Q: What does vdW-DF-cx give for a neutral vacancy on the O sublattice (V(O)) (site 6 of 12) in PbBi₃Fe₃TiO₁₂ (P1) (40-atom supercell, elemental reference states) (remark: not the ground state; doubtful: it includes the strain energy of another functional's geometry)?
A: The formation energy is 3.4 eV.

Q: What does SevenNet-l3i5 (machine-learned potential) give for a neutral vacancy on the Ca sublattice (V(Ca)) (next to 2 Au and 5 Ga) in Ca₄AuGa₃ (Pmm2) (32-atom supercell, elemental reference states) (remark: doubtful: it relaxed to a cell whose proportions differ from the given one's by over 8%)?
A: The formation energy is 1.9 eV.

Task: estimate the SevenNet-0 (machine-learned potential) result for a neutral vacancy on the Sb sublattice (V(Sb)) (9-fold site) in Zr₂GaSb₃ (P4̄m2) (24-atom supercell, elemental reference states).
Answer: formation energy 2.1 eV

Task: estimate the r²SCAN+SOC result for a neutral Rh-on-Au antisite (Rh(Au)) in NbRhAu (I4mm) (27-atom supercell, elemental reference states) (remark: doubtful: it includes the strain energy of another functional's geometry).
Answer: formation energy -0.2 eV

Task: estimate the r²SCAN+rVV10+SOC result for a neutral vacancy on the Se sublattice (V(Se)) in a sheet of Nb₂CSSe (35-atom supercell, elemental reference states).
Answer: formation energy 1.8 eV

Q: What does PET-OMAD-S (machine-learned potential) give for a neutral vacancy on the S sublattice (V(S)) (site 1 of 3) in ordered Mg₀.₄Cd₀.₆S₀.₆Te₀.₄ (Cm) (30-atom supercell, elemental reference states)?
A: The formation energy is 4.2 eV.

Q: What does PET-MAD-S 1.6 (machine-learned potential) give for a neutral vacancy on the Pt sublattice (V(Pt)) in MgPtPdGe (F4̄3m) (32-atom supercell, elemental reference states)?
A: The formation energy is 0.9 eV.

Task: estimate the MS-PBEl result for a neutral Os vacancy (6-fold site) in YbOs2 (P63/mmc) (36-atom cell, Yb-rich) (remark: doubtful: it includes the strain energy of another functional's geometry).
Answer: formation energy 2.7 eV

Task: estimate the r²SCAN result for a neutral Ta-on-Nb antisite (Ta(Nb)) (site 1 of 2) in Ta₄Nb₂C₃ (P3m1) (36-atom supercell, elemental reference states).
Answer: formation energy -0.2 eV

Task: estimate the LAK result for neutral C at an interstitial site (Cᵢ) in TiNb₂WAl₁₂ (Cmm2) (48-atom supercell, elemental reference states) (remark: doubtful: it includes the strain energy of another functional's geometry).
Answer: formation energy 1.8 eV

Q: What does HSE06 give for a neutral Sr-on-Ba antisite (Sr(Ba)) in ordered Ba₀.₅Sr₀.₁₂₅Ca₀.₃₇₅ (P4/mmm) (32-atom supercell, elemental reference states) (remark: doubtful: it includes the strain energy of another functional's geometry)?
A: The formation energy is 0.0 eV.

Task: estimate the r²SCAN result for a neutral vacancy on the Ca sublattice (V(Ca)) in CaRuIrSi₂ (I4̄m2) (25-atom supercell, elemental reference states).
Answer: formation energy 3.8 eV

Task: estimate the HSE06 result for the neutral Sc self-interstitial (Scᵢ) in Sc₅As₄Se (I4/m) (30-atom supercell, elemental reference states) (remark: doubtful: it includes the strain energy of another functional's geometry).
Answer: formation energy 5.0 eV

Task: estimate the r²SCAN+SOC result for a neutral H interstitial in NbRhPtZn (I-4m2) (32-atom cell, from the pure elements) (remark: doubtful: it includes the strain energy of another functional's geometry).
Answer: formation energy 0.6 eV

Task: estimate the AM05 result for a neutral As-on-P antisite (As(P)) (next to 3 Al and 1 In) in ordered In₀.₆₂₅Al₀.₃₇₅P₀.₃₇₅As₀.₆₂₅ (Pm) (32-atom supercell, elemental reference states) (remark: doubtful: it includes the strain energy of another functional's geometry).
Answer: formation energy 0.1 eV

Task: estimate the r²SCAN result for a neutral vacancy on the Cu sublattice (V(Cu)) in Cu₃In₇ (Im3̄m) (40-atom cell, Cu-rich growth conditions).
Answer: formation energy 0.0 eV